Computed values

formula & space group & case & measured & functional & result \\
\hline
Ba3ZrSn2O9 & P4/mmm, No. 123 & biaxially strained by +1.2% in the (001) plane & - & rigid-ion Morse (force field) & energy relative to the unstrained cell 4.141 meV/atom; mean in-plane stress, positive in tension 3.781 GPa \\
Al2GaP3 & Cc, No. 9 & biaxially strained by -1.5% in the (001) plane & - & rev-vdW-DF2 & theoretical band gap 1.50 eV \\
InGaS2 & P-6m2 & +4.5% biaxial strain in the (0001) plane & - & MACE-MPA-0+D3(BJ) (machine-learned potential) & lowest optical phonon at the zone centre (negative if imaginary) 25.08 cm⁻¹ \\
tetragonal thallium indium diselenide & - & - & smallest direct gap 1.36 eV (TlSe type, single crystal, forbidden direct transition fit, optical absorption) & revTPSS & theoretical smallest direct gap 0.747 eV \\